- tetragonal spinel copper chromite, element: Cu: PBEsol+U+V mean U by linear response 8.90 eV, mean V to the ligands by linear response 1.15 eV, d share of the valence-band top by PBEsol+U+V 26 %
- CuF6Mn2 in C2/m, element: Cu: PBEsol+U+V mean U by linear response 8.79 eV, mean V to the ligands by linear response 0.98 eV, d share of the valence-band top by PBEsol+U+V 48 %
- Cl6CrRb2V in C2/m, element: V: PBEsol+U+V mean U by linear response 5.20 eV, mean V to the ligands by linear response 0.22 eV, d share of the valence-band top by PBEsol+U+V 41 %
- MnO6V5 in Pmmm, element: V: PBEsol+U+V mean U by linear response 5.93 eV, mean V to the ligands by linear response 0.70 eV, d share of the valence-band top by PBEsol+U+V 76 %
- CoO (cobalt(II) oxide) in P6_3/mmc, element: Co: PBEsol+U+V mean U by linear response 6.94 eV, mean V to the ligands by linear response 0.62 eV, d share of the valence-band top by PBEsol+U+V 23 %
- Li3Ni2O6Ru in C2, element: Ru: PBEsol+U+V mean U by linear response 4.76 eV, mean V to the ligands by linear response 1.02 eV, d share of the valence-band top by PBEsol+U+V 17 %
- F6FeRbSc in I-4m2, element: Fe: PBEsol+U+V mean U by linear response 6.92 eV, mean V to the ligands by linear response 1.20 eV, d share of the valence-band top by PBEsol+U+V 81 %
- perovskite O3TiY in Pnma, element: Ti: PBEsol+U+V mean U by linear response 5.55 eV, mean V to the ligands by linear response 1.08 eV, d share of the valence-band top by PBEsol+U+V 69 %
- BCo2NiO5 in P2/m, element: Co: PBEsol+U+V mean U by linear response 8.05 eV, mean V to the ligands by linear response 0.96 eV, d share of the valence-band top by PBEsol+U+V 23 %
- MoO6W2 in P4_2/mnm, element: W: PBEsol+U+V mean U by linear response 4.29 eV, mean V to the ligands by linear response 1.12 eV, d share of the valence-band top by PBEsol+U+V 64 %
- Mg3NiO4 in Pm-3m, element: Ni: PBEsol+U+V mean U by linear response 7.56 eV, mean V to the ligands by linear response 0.83 eV, d share of the valence-band top by PBEsol+U+V 7 %
- CoFeH2O4 in P2_1/c, element: Fe: PBEsol+U+V mean U by linear response 6.17 eV, mean V to the ligands by linear response 1.00 eV, d share of the valence-band top by PBEsol+U+V 18 %
- CrF6PdRb in F-43m, element: Pd: PBEsol+U+V mean U by linear response 5.93 eV, mean V to the ligands by linear response 1.38 eV, d share of the valence-band top by PBEsol+U+V 38 %
- FePS4 in C2/m, element: Fe: PBEsol+U+V mean U by linear response 5.80 eV, mean V to the ligands by linear response 0.40 eV, d share of the valence-band top by PBEsol+U+V 11 %
- CO3V in R-3c, element: V: PBEsol+U+V mean U by linear response 6.60 eV, mean V to the ligands by linear response 1.04 eV, d share of the valence-band top by PBEsol+U+V 65 %
- Cs2F5Ni in P4/mmm, element: Ni: PBEsol+U+V mean U by linear response 7.46 eV, mean V to the ligands by linear response 1.29 eV, d share of the valence-band top by PBEsol+U+V 5 %